Computed values

formula; functional; remark; result
CNH2 adsorbed on Ni/Si-terminated NiSi(010) (axes b < a < c); RPBE//rev-vdW-DF2; the same calculation in rev-vdW-DF2 missed its lab check; formation energy (against CH4(g), NH3(g) and H2(g)) 1.90 eV
AlH(CH3)2Cl adsorbed on Al-terminated θ-CuAl2(001); rev-vdW-DF2; "this method missed its lab check; an adsorbate has partly split"; formation energy (against Al(s), CH4(g), HCl(g) and H2(g)) -1.47 eV